W2C (P-31m), vacancy-mediated migration of Mg, W-site substitutional–vacancy pair, vacancy also on the W site
functional: PBEsol on r2SCAN geometries
remark: not checked against measurements; activation energies built on it missed their lab check
migration barrier within the (001) plane: 3.23 eV
upper bound on the migration barrier for three-dimensional diffusion: 3.33 eV
maximum saddle-point energy of the dopant-moving jumps, with the lowest dopant–vacancy pair as zero: 1.50 eV

amorphous InZnO_x (In/Zn = 1/1), Zn atom (bonded to 4 O; 2.62 Å from the defect) at an O vacancy with one H 2.0 Å away (charge -1; as H on metal; the missing O was bonded to 3 In and 1 Zn; the metals nearest to the vacant site are Zn at 1.5 Å, In at 2.0 Å, In at 2.3 Å, In at 2.8 Å and In at 3.0 Å)
functional: HSE06 on r2SCAN geometries
remark: such values missed their lab check; a learned potential made the glass; it may ionize in a larger cell; metals trap two of the electrons, and in HSE06 such forms are almost never as stable as charge +1; the sign means little, as η is near 1
zinc-67 quadrupolar coupling C_Q: -12.6 MHz

HfSiO4 (I41/amd), interstitial As, with the pure elements as reservoirs
functional: HSE06
remark: a lower state may be missing; not checked against measurements
formation energy E_f of the defect with charge -5 for a Fermi level at the top of the valence band: 37.76 eV

α-quartz SiO2, pair made of a vacancy on the Si sublattice and interstitial H, N↑ − N↓ equivalent to 1 μB at q = -2 and 0 μB at q = -3, higher-lying local minimum at q = -3
functional: HISS
remark: one charge is never the lowest (negative U); an unsure charge correction; the carrier changes its orbital on the way; one vibration describes it poorly; such barriers missed their lab check, and real ones can be far lower
classical barrier for electron capture at charge state -2 (configuration-coordinate diagram): 0.00 eV
electron capture barrier from Marcus theory (initial charge state -2): 0.02 eV